Calculated properties

1. Cu2MgSiSe3S (Cm, monoclinic): r²SCAN rms displacement at 298 K (Cu, a) 0.132 Å, rms displacement at 298 K (Cu, b) 0.128 Å, rms displacement at 298 K (Cu, c) 0.130 Å, rms displacement at 298 K (Mg, a) 0.112 Å, rms displacement at 298 K (Mg, b) 0.115 Å, rms displacement at 298 K (Mg, c) 0.128 Å
2. AgSn2As3 (Cc, monoclinic): r2SCAN+rVV10 rms displacement at 298 K (As, a) 0.115 Å, rms displacement at 298 K (As, b) 0.114 Å, rms displacement at 298 K (As, c) 0.119 Å
3. Ca2ScAlS5 (Cmc21, orthorhombic): r²SCAN rms displacement at 298 K (Al, a) 0.081 Å, rms displacement at 298 K (Al, b) 0.100 Å, rms displacement at 298 K (Al, c) 0.092 Å, rms displacement at 298 K (S, a) 0.088 Å, rms displacement at 298 K (S, b) 0.097 Å, rms displacement at 298 K (S, c) 0.097 Å
4. Ag2CuAsO4 (P1): r²SCAN rms displacement at 298 K (As, a) 0.095 Å, rms displacement at 298 K (As, b) 0.089 Å, rms displacement at 298 K (As, c) 0.097 Å, rms displacement at 298 K (O, a) 0.129 Å, rms displacement at 298 K (O, b) 0.121 Å, rms displacement at 298 K (O, c) 0.129 Å